Calculations on PbCdSSe [R3m] with GGA-PBE yield a calculated band gap of 1.29 eV.
Calculations on a free-standing 2D crystal of Zr3Hf2S10 (strained -2.4% along both in-plane axes) with r²SCAN (remark: without LO-TO splitting) yield a highest zone-center phonon of 360 cm-1.